Q: What does PBEsol+U give for the neutral oxygen self-interstitial (O(i)) in AlScCu2O4 in P2/m (supercell size: 32 atoms)?
A: The total spin magnetic moment of the cell is 2 μB and the maximum local spin moment is 0.430 μB.

Q: What does DFT (r2SCAN) give for a fluorine substitutional on oxygen (F(O)) (site 1 of 2) in ZrHfSi2O8 in I-4 (1 out of 16)?
A: The total spin magnetic moment of the cell is 1 μB and the maximum local spin moment is 0.333 μB.

Q: What does hybrid DFT (HSE06) give for Sb substituting for S in BaS in I4/mmm (under +1% of biaxial strain in the (001) plane, 12.5% Sb) (remark: doubtful: differences from other cells or methods may come from unequal k-meshes, smearings or other settings)?
A: The total spin magnetic moment of the cell is 1 μB and the maximum local spin moment is 0.350 μB.

Q: What does DFT-PBE give for a neutral lanthanum vacancy (V(La)) in lanthanum oxide in P6/mmm (supercell size: 30 atoms) (remark: doubtful: the moment doesn't fit the electron count, so bands are partly filled on this k-mesh)?
A: The total spin magnetic moment of the cell is 2.222 μB and the maximum local spin moment is 0.138 μB.

Task: estimate the DFT-PBE result for a neutral As vacancy (site 2 of 6) in GaAlAs2 in P3m1 (36-atom cell) (remark: doubtful).
Answer: total spin magnetic moment of the cell 0.250 μB and maximum local spin moment 0.019 μB

Q: What does PW91 give for a neutral cobalt antisite on the titanium site (Co(Ti)) (site 1 of 2) in Ti2NiCoO6 in R3 (supercell size: 40 atoms) (remark: not the ground state)?
A: The total spin magnetic moment of the cell is 21 μB and the maximum local spin moment is 2.607 μB.

Q: What does DFT-PBEsol give for a selenium substitutional on phosphorus (Se(P)) (site 1 of 2) in Al2PAs in R3m (1 out of 8) (remark: doubtful)?
A: The total spin magnetic moment of the cell is 0.334 μB and the maximum local spin moment is 0.007 μB.

Q: What does DFT-PBE give for In substituting for Zn (site 1 of 2) in Cd2ZnS3 in P3m1 (1 in 6) (remark: doubtful: the moment doesn't fit the electron count, so bands are partly filled on this k-mesh)?
A: The total spin magnetic moment of the cell is 0.774 μB and the maximum local spin moment is 0.198 μB.

Q: What does DFT (LDA) give for a neutral selenium vacancy (V(Se)) in SnZrS3Se in P3m1 (supercell size: 24 atoms) (remark: doubtful: the moment doesn't fit the electron count, so bands are partly filled on this k-mesh)?
A: The total spin magnetic moment of the cell is 1.333 μB and the maximum local spin moment is 0.341 μB.

Task: estimate the rSCAN result for a neutral platinum vacancy (V(Pt)) in NiCuPt in F-43m (supercell size: 24 atoms).
Answer: total spin magnetic moment of the cell 7.569 μB and maximum local spin moment 1.046 μB

Task: estimate the DFT-PBEsol result for a fluorine substitutional on oxygen (F(O)) (next to 1 Ti) in TiZrBa2O6 in P4mm (1 out of 24) (remark: doubtful).
Answer: total spin magnetic moment of the cell 0.320 μB and maximum local spin moment 0.041 μB

Task: estimate the DFT-PBEsol result for a gold substitutional on magnesium (Au(Mg)) (site 1 of 2) in TiMg2GeO6 in R3 (1 out of 8).
Answer: total spin magnetic moment of the cell 1 μB and maximum local spin moment 0.423 μB

Q: What does PBE+D3(BJ) give for an antimony substitutional on sulfur (Sb(S)) (site 3 of 3) in W2S3Se in P-6m2 (1 out of 18) (remark: doubtful: the moment doesn't fit the electron count, so bands are partly filled on this k-mesh)?
A: The total spin magnetic moment of the cell is 0.578 μB and the maximum local spin moment is 0.080 μB.

Q: What does RPBE give for a nickel substitutional on lithium (Ni(Li)) in LiRbO in P63/mmc (1 out of 8)?
A: The total spin magnetic moment of the cell is 1 μB and the maximum local spin moment is 0.828 μB.

Q: What does PBE+D3(BJ) give for a neutral sulfur antisite on the molybdenum site (S(Mo)) (next to 6 S) in Mo2S3Se in P3m1 (supercell size: 24 atoms) (remark: doubtful: the moment doesn't fit the electron count, so bands are partly filled on this k-mesh)?
A: The total spin magnetic moment of the cell is 0.796 μB and the maximum local spin moment is 0.133 μB.

Q: What does DFT-PBE give for a bismuth substitutional on titanium (Bi(Ti)) in SnTiMn2O6 in R3 (1 out of 4)?
A: The total spin magnetic moment of the cell is 1 μB and the maximum local spin moment is 4.026 μB.

Q: What does r2SCAN+D3(BJ)-ATM give for an aluminum substitutional on zinc (Al(Zn)) (site 1 of 2) in Zn2CdTe3 in P63mc (1 out of 12) (remark: doubtful)?
A: The total spin magnetic moment of the cell is 0.111 μB and the maximum local spin moment is 0.027 μB.

Q: What does DFT-PBEsol give for a germanium substitutional on aluminum (Ge(Al)) (site 1 of 2) in defect chalcopyrite zinc aluminum selenide (1 out of 10)?
A: The total spin magnetic moment of the cell is 0.954 μB and the maximum local spin moment is 0.117 μB.

Q: What does PBE+D3 give for an antimony substitutional on silicon (Sb(Si)) (site 2 of 2) in alpha-silicon nitride in P31c (1 out of 12)?
A: The total spin magnetic moment of the cell is 1 μB and the maximum local spin moment is 0.503 μB.

Task: estimate the DFT-PBEsol result for a neutral titanium antisite on the magnesium site (Ti(Mg)) in MgB2TiO6 in R-3 (supercell size: 40 atoms).
Answer: total spin magnetic moment of the cell 2 μB and maximum local spin moment 0.780 μB

Task: estimate the PBE0 result for La substituting for Ba in BaH2 in Pnma (1 in 8) (remark: doubtful).
Answer: total spin magnetic moment of the cell 0.250 μB and maximum local spin moment 0.008 μB

Q: What does DFT (r2SCAN) give for a zinc substitutional on lithium (Zn(Li)) in LiKSe in P4/nmm (1 out of 16) (remark: doubtful)?
A: The total spin magnetic moment of the cell is 1 μB and the maximum local spin moment is 0.234 μB.

Q: What does DFT-PBEsol give for a neutral germanium vacancy (V(Ge)) (site 1 of 2) in SnGe3O8 in Cmmm (supercell size: 24 atoms)?
A: The total spin magnetic moment of the cell is 3.969 μB.

Q: What does DFT-PBE give for a gallium substitutional on manganese (Ga(Mn)) in wolframite-type manganese molybdate (1 out of 4) (remark: not the ground state)?
A: The total spin magnetic moment of the cell is 14 μB and the maximum local spin moment is 4.079 μB.

Task: estimate the PBE+D3(BJ) result for a neutral indium vacancy (V(In)) (next to 1 P and 3 Sb) in GaIn2P2Sb in P3m1 (supercell size: 24 atoms) (remark: doubtful).
Answer: total spin magnetic moment of the cell 0.000 μB and maximum local spin moment 0.000 μB

Task: estimate the PBE+D3 result for a neutral N vacancy (site 3 of 4) in InAl3N4 in P3m1 (32-atom cell) (remark: doubtful).
Answer: total spin magnetic moment of the cell 0.499 μB and maximum local spin moment 0.062 μB

Task: estimate the DFT-PBEsol result for a neutral nitrogen vacancy (V(N)) (site 6 of 6) in AlGaN2 in P3m1 (supercell size: 48 atoms) (remark: doubtful).
Answer: total spin magnetic moment of the cell 0.250 μB and maximum local spin moment 0.015 μB

Q: What does HSEsol give for an arsenic substitutional on germanium (As(Ge)) (site 2 of 3) in SiGe in P-3m1 (1 out of 24) (remark: doubtful)?
A: The total spin magnetic moment of the cell is 0.000 μB and the maximum local spin moment is 0.000 μB.

Task: estimate the DFT-PBE result for an indium substitutional on germanium (In(Ge)) in GeSiC2 in P-4m2 (1 out of 8) (remark: doubtful).
Answer: total spin magnetic moment of the cell 0.374 μB and maximum local spin moment 0.018 μB

Q: What does DFT (r2SCAN) give for a mercury substitutional on silver (Hg(Ag)) (next to 3 Br and 3 Cl) in Ag3ClBr2 in P-3m1 (1 out of 12) (remark: doubtful)?
A: The total spin magnetic moment of the cell is 0.111 μB and the maximum local spin moment is 0.037 μB.

Q: What does PBE+U give for F substituting for O in O3-NaCrO2 in R-3m (1 in 14) (remark: not the ground state)?
A: The total spin magnetic moment of the cell is 22 μB and the maximum local spin moment is 3.303 μB.

Q: What does TPSS give for an oxygen substitutional on nitrogen (O(N)) in wurtzite aluminum nitride in P63mc (25% O substitution) (remark: doubtful: the moment doesn't fit the electron count, so bands are partly filled on this k-mesh)?
A: The total spin magnetic moment of the cell is 0.697 μB and the maximum local spin moment is 0.101 μB.